DFT results

Calculations on polar Pca2₁ Hf0.5Zr0.5O2 containing Er on 18.8% of cation sites together with compensating O-site vacancies on 4.69% of O sites (stress-free, one quasi-random Hf13Zr13Er6O61 cell, single domain, axis 1 the long one and 3 along the polarization as counted from fluorite) with PBEsol (remark: not checked against measurements; a more distorted form of the stress-free polar phase is lower) yield an e31 of 0.19 C/m2, an e32 of -0.68 C/m2, an e15 of 0.11 C/m2 and an e24 of 0.76 C/m2.
Calculations on Zr substituting for Al at the (112) antiphase boundary in nickel monoaluminide in Pm-3m, No. 221 (with a shift of 1/2[11-1]) with PBEsol on r2SCAN geometries (remark: not checked against measurements) yield an E_seg at the site nearest the fault plane, negative for binding of -0.415 eV.